Compound; Space group; Theory; Remark; Energy of formation [eV/atom]
ordered HgS0.75Se0.25; P3m1; r²SCAN; doubtful: it includes the strain energy of another functional's geometry; -0.20